Calculated properties

A surface Mo atom (bonded to 2 O and 10 Mo, and to N of the adsorbate; 0.9 Å below the adsorbate-free surface's top heavy atom) beside intact adsorbed NMe3 on Mo(110), with half a layer of O in threefold hollows (2×1) (coverage 0.89 per nm²) was studied in r2SCAN on r2SCAN+rVV10 geometries, where its Mo Bader charge (ground state) equals 0.75 e and its Bader atomic charge q(Mo) in the core-hole final state, hole charge counted equals 0.29 e.